DFT results

Formula; Space group; Method; Result
LaFePO; P4/nmm; GGA-PBEsol; "thermal pressure coefficient at 300 K (PBEsol) 2.40 MPa/K; abs((∂p/∂T)_V) (PBEsol, 300 K) 2.40 MPa/K"
orthorhombic Zr3NiO; Cmcm; GGA-PBEsol; "thermal pressure coefficient at 300 K (PBEsol) 3.97 MPa/K; abs((∂p/∂T)_V) (PBEsol, 300 K) 3.97 MPa/K"
cubic TmTl7; Fm-3m; GGA-PBEsol; "thermal pressure coefficient at 300 K (PBEsol) 3.51 MPa/K; adiabatic dT/dP at T = 300 K (DFT-PBEsol) 14.4 K/GPa"
hexagonal Ca3Ag3TlP2; P-62m; GGA-PBEsol; thermal pressure coefficient at 300 K (PBEsol) 3.75 MPa/K
PtS-type PtO; -; GGA-PBEsol; "thermal pressure coefficient at 300 K (PBEsol) 3.13 MPa/K; PBEsol magnitude of the mean linear thermal expansivity at T = 300 K 5.2 10⁻⁶/K"
Sc2AlSi2; P4/mbm; GGA-PBEsol; thermal pressure coefficient at 300 K (PBEsol) 3.33 MPa/K
Ca3Ag3Sb2P; P-62m; GGA-PBEsol; thermal pressure coefficient at 300 K (PBEsol) 3.55 MPa/K
NdP; Fm-3m; GGA-PBEsol; thermal pressure coefficient at 300 K (PBEsol) 2.23 MPa/K
tetragonal KNaTm2Pb4; P4/mmm; GGA-PBEsol; "thermal pressure coefficient at 300 K (PBEsol) 2.49 MPa/K; adiabatic dT/dP at T = 300 K (DFT-PBEsol) 15.0 K/GPa"
hexagonal ZrOsP; P-62m; GGA-PBEsol; "thermal pressure coefficient at 300 K (PBEsol) 6.68 MPa/K; abs((∂p/∂T)_V) (PBEsol, 300 K) 6.68 MPa/K"
tetragonal LuAu2Si2; I4/mmm; GGA-PBEsol; thermal pressure coefficient at 300 K (PBEsol) 5.62 MPa/K
hexagonal ReB2; -; GGA-PBEsol; thermal pressure coefficient at 300 K (PBEsol) 3.93 MPa/K